DFT results

When CaAlGe (P-6m2) is calculated with GGA-PBEsol (remark: doubtful: the smearing may have much effect on the result), the lowest ω$_{opt}$(Γ) (< 0 if imaginary) is 44.18 cm⁻¹.